Task: estimate the r²SCAN result for PtSr2Zn (space group #160).
Answer: unit cell dimension a 4.408 angstrom, c lattice constant 23.64 angstrom, volumetric mass density 5.456 g/cm3, average distance from each atom to its closest neighbor 2.890 angstrom and smallest separation between any platinum atom and another atom 2.545 angstrom

Q: What does r²SCAN give for sodium zinc arsenate (space group #82) (uniaxial [100] strain of -2%)?
A: The volume is 14.2 Å³ per atom.

Task: estimate the AM05 result for MoPt2Al (space group P4/mmm).
Answer: volume 14.5 Å³ per atom

Task: estimate the HSE result for Na3S2Se2V (space group #35) (remark: doubtful).
Answer: hole effective mass (harmonic mean over directions) 4.055 m₀

Task: estimate the GGA-PBEsol result for Ba3OS2 (space group P-3m1) (+1.6% uniaxial strain along [1-100]).
Answer: softest optical mode frequency at q = 0 (negative if unstable) 36.94 cm^-1

Q: What does r²SCAN give for CdInPS (space group #160)?
A: The B_0 is 65 GPa.

Task: estimate the HSE result for CsAgPo (space group P4/nmm) (+1% biaxial strain in the (001) plane).
Answer: calculated smallest valence-to-conduction band gap at the same k-point 1.066 eV

Task: estimate the rMS-RPBEl result for AsB2P (space group #115) (uniaxial [100] strain of -3.6%).
Answer: strain energy 19.48 meV per atom and uniaxial stress (tension positive) -13.81 GPa